MgBeZnAs2 (space group P3m1); r2SCAN+rVV10; calculated density: 4.74 g/cm³; E_hull (compound itself excluded from the hull): 50 meV per atom; cohesive energy: 3.09 eV per atom
LiLaMg2 (space group Fm-3m); r²SCAN; calculated density: 3.03 g/cm³; E_hull (compound itself excluded from the hull): 88 meV per atom; cohesive energy: 2.26 eV per atom; density of states at the Fermi level: 0.44 per eV per atom
CsLi2TlCl4 (space group P4/mcc); r2SCAN+rVV10; calculated density: 4.01 g/cm³; cohesive energy: 3.34 eV per atom
(POCl3)(Cl2) (space group P1); r2SCAN+D4; calculated density: 1.83 g/cm³
NbO2 (space group I41/a); r²SCAN; calculated density: 5.90 g/cm³; E_hull (compound itself excluded from the hull): -23 meV per atom; cohesive energy: 6.83 eV per atom [measured: NbO2 (tetragonal, I41/a): density = 5.9 g/cm³ (theoretical density), cohesive energy = 6.9272 eV per atom (0 K)]
Sc6MnBi2 (space group P-62m); r²SCAN; calculated density: 5.76 g/cm³; E_hull (compound itself excluded from the hull): -35 meV per atom; cohesive energy: 4.05 eV per atom
GaCrV2O6 (space group R3); r2SCAN+U; calculated density: 5.33 g/cm³; E_hull (compound itself excluded from the hull): 25 meV per atom
LaIrI (space group P63/mmc); r2SCAN+rVV10; calculated density: 7.97 g/cm³; E_hull (compound itself excluded from the hull): 5 meV per atom; cohesive energy: 5.68 eV per atom; density of states at the Fermi level: 0.24 per eV per atom
Ni3Fe3O8 (space group R-3m); r²SCAN; calculated density: 5.58 g/cm³; E_hull (compound itself excluded from the hull): 2 meV per atom; cohesive energy: 5.09 eV per atom; density of states at the Fermi level: 0.30 per eV per atom
KFe(CN)3 (space group R3m); r²SCAN; calculated density: 2.33 g/cm³; E_hull (compound itself excluded from the hull): 66 meV per atom; cohesive energy: 5.50 eV per atom
Mg3SbN (space group Pm-3m); r2SCAN+rVV10; calculated density: 4.26 g/cm³; E_hull (compound itself excluded from the hull): -57 meV per atom; cohesive energy: 3.39 eV per atom
Li4IrO4 (space group Cm); r²SCAN; calculated density: 5.31 g/cm³; E_hull (compound itself excluded from the hull): 185 meV per atom; cohesive energy: 4.28 eV per atom; density of states at the Fermi level: 0.21 per eV per atom
V2P (space group Pmmn); r²SCAN; calculated density: 5.79 g/cm³; E_hull (compound itself excluded from the hull): 17 meV per atom; cohesive energy: 5.10 eV per atom; density of states at the Fermi level: 0.49 per eV per atom
Ba2CoTeO6 (space group Fm-3m); r2SCAN+U; calculated density: 6.82 g/cm³
TlBiOF2 (space group P4/nmm); optB86b-vdW; calculated density: 8.23 g/cm³; E_hull (compound itself excluded from the hull): 52 meV per atom
Fr2IBr5 (space group Cm); r2SCAN+rVV10; calculated density: 4.87 g/cm³
Sc3MgH6 (space group P-3m1); r²SCAN; calculated density: 2.62 g/cm³; E_hull (compound itself excluded from the hull): 29 meV per atom; cohesive energy: 3.43 eV per atom; density of states at the Fermi level: 0.23 per eV per atom
BaNi2F6 (space group Fm-3m); r2SCAN+U; calculated density: 4.77 g/cm³
AsO2 (space group Pnma); r2SCAN+rVV10; calculated density: 4.42 g/cm³; E_hull (compound itself excluded from the hull): -5 meV per atom; cohesive energy: 4.20 eV per atom
Ta3As2O10F (space group C2); GGA-PBEsol; calculated density: 6.12 g/cm³
CsRbBr (space group P3m1); r2SCAN+rVV10; calculated density: 2.65 g/cm³; cohesive energy: 2.31 eV per atom; density of states at the Fermi level: 0.343 per eV per atom
HgS (space group R3m); GGA-PBE; calculated density: 7.35 g/cm³; E_hull (compound itself excluded from the hull): 111 meV per atom; cohesive energy: 1.66 eV per atom; density of states at the Fermi level: 0.01 per eV per atom [measured: HgS (phase not stated): cohesive energy = 398.3 kJ/mol (enthalpy of atomisation at 298 K); HgS (trigonal, red, P3121): density = 8.1 g/cm³ (293 K)]
NaCrSe2 (space group R-3m); r2SCAN+rVV10; calculated density: 4.74 g/cm³; E_hull (compound itself excluded from the hull): -100 meV per atom; cohesive energy: 3.67 eV per atom
TaVBe (space group Imma); r²SCAN; calculated density: 10.00 g/cm³; E_hull (compound itself excluded from the hull): 119 meV per atom; cohesive energy: 5.55 eV per atom; density of states at the Fermi level: 0.71 per eV per atom